{"formula": "vanadium(IV) sulfide", "sg": "R-3m", "xc": "r2SCAN+rVV10", "volume per atom [Å^3/atom]": 23}
{"formula": "MnAu3Sn4", "sg": "P3m1", "xc": "r²SCAN", "volume per atom [Å^3/atom]": 23}
{"formula": "Ta2V4O15", "sg": "P4/n", "xc": "r²SCAN", "volume per atom [Å^3/atom]": 13}
{"formula": "Na3Ge5SbO14", "sg": "P321", "xc": "r²SCAN", "volume per atom [Å^3/atom]": 13}